{"formula": "La2ZrPd9", "sg": "P4/mmm", "case": "neutral Pd vacancy (V_Pd) (site 4 of 4), 24-atom simulation cell", "xc": "r²SCAN", "average nearest-neighbor outward relaxation at the defect site [Å]": -0.020, "maximum host-atom displacement Δr_max [Å]": 0.114}
{"formula": "PdNi(001) surface", "sg": "C2/m", "case": "13.0 Å slab", "xc": "r²SCAN", "work function φ [eV]": 4.7}